First-principles data

CaY2SnN (space group P4/mmm)
functional: r²SCAN
volume per atom: 22.2 Å³ per atom

antiperovskite Mn3PtN (space group Pm-3m)
functional: BEEF-vdW
remark: not the ground state
lowest optical phonon frequency at Γ (imaginary shown as negative): 131.4 cm⁻¹

AgCuSn4 (space group P4/mmm)
functional: r2SCAN+D3(BJ)
ΔHf: 0.11 eV atom⁻¹

TaTi2N3 (space group Amm2)
functional: PBEsol
K0: 297 GPa

Ba2Ir2AgRhB4 (space group C222)
functional: r2SCAN+rVV10
near-Fermi-level density of states (DOS, window half-width ≈ 0.2 eV): 0.368 states/eV per atom

SnSi2Ge3 (space group P3m1)
functional: PET-OMAD-S (machine-learned potential)
remark: without LO-TO splitting
highest phonon wavenumber at q = 0 (without LO–TO splitting): 375 cm⁻¹

A15 V3Ga, on the lattice of V3Al
functional: PBEsol
remark: doubtful
maximum spin magnetic moment on a single atom: 0.004 Bohr magnetons
spin polarization near the Fermi level: -1.88 %

Ca2MgTeS2 (space group C2/c)
functional: HSE06
theoretical Eg: 3.10 eV